DFT results

Crystal, Symmetry, Method, Formation energy [eV per atom], observed
Sc4AgZn3, R-3m, DFT (r2SCAN), -0.37, -
orthorhombic Ni8Ge2Si, #71, DFT (r2SCAN), -0.28, -
TiTa2Sb, P42/mmc, DFT (r2SCAN), -0.22, -
monoclinic GaIrLa3, #12, DFT (r2SCAN), -0.59, -
monoclinic Pt2ScY, #11, DFT (r2SCAN), -1.29, -
orthorhombic Fe10ScY, #47, DFT (r2SCAN), 0.01, -
monoclinic ScPb2KCl8, #10, r2SCAN+rVV10, -1.90, -
monoclinic K2S2O7, #15, DFT (r2SCAN), -1.81, formation enthalpy = -1986.6 kJ/mol (298 K)
orthorhombic ordered MgIn0.5Al0.5, #47, DFT (r2SCAN), -0.05, -
tetragonal Cr2BiNaO8, #119, DFT (r2SCAN), -1.82, -
orthorhombic HgMgBaF6, #74, DFT (r2SCAN), -3.18, -
Ba2Au4GaSn3, P-4m2, DFT (r2SCAN), -0.63, -